Computed values

Q: What does CCSD(T)//ωB97X-D3(BJ) give for gaseous TiCpBr2 (name: dibromo(cyclopentadienyl)titanium) (remark: not checked against measurements)?
A: The adiabatic ionization energy is 7.51 eV, the vertical electron affinity is 1.24 eV, the adiabatic electron affinity is 1.54 eV and the anion vertical detachment energy is 1.80 eV.

Q: What does ωB97M-V//ωB97X-D3(BJ) give for gaseous NbCl4(NMe3) (name: tetrachloro(trimethylamine)niobium) (remark: not checked against measurements)?
A: The adiabatic ionization energy is 7.35 eV.

Q: What does ωB97M-V//ωB97X-D3(BJ) give for gaseous TiCl3(NMe2) (name: trichloro(dimethylamido)titanium) (remark: not checked against measurements; the ion is at best metastable)?
A: The adiabatic ionization energy is 8.74 eV.

Task: estimate the ωB97M-V//ωB97X-D3(BJ) result for gaseous SbCl2(thf) (name: dichloro(tetrahydrofuran)antimony) (remark: not checked against measurements).
Answer: adiabatic ionization energy 6.40 eV

Q: What does ωB97M-V//ωB97X-D3(BJ) give for gaseous Sc(iPr)Cl (name: chloro(isopropyl)scandium) (remark: not checked against measurements)?
A: The adiabatic ionization energy is 5.80 eV.

Q: What does ωB97M-V//ωB97X-D3(BJ) give for gaseous Mn(CO)(PF3) (name: carbonyl(trifluorophosphine)manganese) (remark: not checked against measurements)?
A: The adiabatic ionization energy is 6.08 eV.

Q: What does ωB97M-V//ωB97X-D3(BJ) give for gaseous MoCl4(py) (name: tetrachloro(pyridine)molybdenum) (remark: not checked against measurements)?
A: The adiabatic ionization energy is 8.20 eV.

Q: What does ωB97M-V//ωB97X-D3(BJ) give for gaseous SbCl2(NEtMe) (name: dichloro(ethylmethylamido)antimony) (remark: not checked against measurements; the ion is at best metastable)?
A: The adiabatic ionization energy is 8.02 eV.

Q: What does ωB97M-V//ωB97X-D3(BJ) give for gaseous YCl2(thf) (name: dichloro(tetrahydrofuran)yttrium) (remark: not checked against measurements)?
A: The adiabatic ionization energy is 5.20 eV.

Q: What does r²SCAN-D4//ωB97X-D3(BJ) give for gaseous TeCl(NEt2) (name: chloro(diethylamido)tellurium) (remark: not checked against measurements; the ion is at best metastable)?
A: The adiabatic ionization energy is 7.41 eV.

Q: What does B2GP-PLYP-D3(BJ)//ωB97X-D3(BJ) give for gaseous VCl3(NEt2) (name: trichloro(diethylamido)vanadium) (remark: not checked against measurements; the double hybrid and the other functionals disagree; spin-contaminated; the ion is at best metastable)?
A: The adiabatic ionization energy is 6.45 eV.

Task: estimate the ωB97M-V//ωB97X-D3(BJ) result for gaseous ScCl(OtBu) (name: (tert-butoxo)chloroscandium) (remark: not checked against measurements).
Answer: adiabatic ionization energy 6.19 eV

Q: What does B2GP-PLYP-D3(BJ)//ωB97X-D3(BJ) give for gaseous Cr(CO)5(N2) (name: pentacarbonyl(dinitrogen)chromium) (remark: not checked against measurements)?
A: The adiabatic ionization energy is 8.96 eV.

Task: estimate the PBE0-D3(BJ)//ωB97X-D3(BJ) result for gaseous TeH(NEt2) (name: (diethylamido)hydridotellurium) (remark: not checked against measurements; the ion is at best metastable).
Answer: adiabatic ionization energy 7.14 eV

Q: What does B2GP-PLYP-D3(BJ)//ωB97X-D3(BJ) give for gaseous CrCpF (name: (cyclopentadienyl)fluorochromium) (remark: not checked against measurements)?
A: The adiabatic ionization energy is 6.97 eV, the vertical electron affinity is 0.42 eV, the adiabatic electron affinity is 0.90 eV and the anion vertical detachment energy is 1.42 eV.

Q: What does B2GP-PLYP-D3(BJ)//ωB97X-D3(BJ) give for gaseous SbCl2(NiPr2) (name: dichloro(diisopropylamido)antimony) (remark: not checked against measurements; the ion is at best metastable)?
A: The adiabatic ionization energy is 7.75 eV.